Rb₂B₁₂H₁₂ (space group Fm3̄, cubic), (111) slab, terminated by 3 H over Rb by r²SCAN → outer atoms move out from slab middle (H) 0.01 Å
ScInO₃ (scandium indium oxide) (space group R3̄, rhombohedral), (101̄4) slab, terminated by O over 2 O by r²SCAN → outer atoms move out from slab middle (O) -0.13 Å
C₄H₂Cl₂N₄O₂ (space group C2/c, monoclinic), excess electron self-trapped as a small polaron by r²SCAN+rVV10 → trapping energy 0.31 eV, level below conduction band 0.72 eV, distortion energy 0.41 eV, hopping barrier 0.14 eV
α-Mg₃Bi₂ (space group P3̄m1, trigonal), Al substitutional on Mg, 2d (1/3, 2/3, z) with z = 0.37 by r²SCAN+rVV10 with HSE06 band edges → transition level above valence band (+1/0) 0.24 eV, transition level below conduction band (+1/0) 0.00 eV
GeSi2O6 (space group C2/c), Al on Ge's site by r²SCAN with HSE06 band edges (remark: further charges may be stable) → transition level above valence band (0/-1) 2.50 eV, transition level below conduction band (0/-1) 4.13 eV
SrBiO₂Br (space group Cmcm, orthorhombic), vacant Br site by r²SCAN with HSE06 band edges (remark: further charges may be stable) → unpaired electrons (charge +1) 0.00, unpaired electrons (charge 0) 1, unpaired electrons (charge -1) 0.00
Sr3Cu2Ga4 (space group C2/m), (20-1) surface, ending in Sr over Cu by r²SCAN → work function 2.61 eV
CuAlGeS₄ (space group I4̄, tetragonal), (001) slab, terminated by 2 S over CuAl, from the bulk band edges by r²SCAN → electron affinity 4.02 eV
Cu2InAlSe4 (space group I-4), Ni on Cu's site, site 2a at 0 0 0 by r²SCAN with HSE06 band edges → transition level above valence band (+1/0) 0.79 eV, transition level below conduction band (+1/0) 0.68 eV
LaNi₂Si (lanthanum nickel silicide) (space group R3̄m, rhombohedral), (101̄1) slab, terminated by Si over Ni by r²SCAN → work function 4.37 eV
Ba₂Sn₃O₈ (barium tin oxide) (space group C2/m, monoclinic), vacant O site, crystallographic position 8j, x/a = 0.09, y/b = 0.22, z/c = 0.89 by r²SCAN with HSE06 band edges (remark: further charges may be stable) → emission width at 300 K (hole capture at charge 0) 0.66 eV
Li₆NBr₃ (space group Ibca, orthorhombic), vacant Li site, on the 16f position with (x, y, z) = (0.11, 0.11, 0.46) by r²SCAN with HSE06 band edges → transition level above valence band (0/-1) 1.71 eV, transition level below conduction band (0/-1) 1.78 eV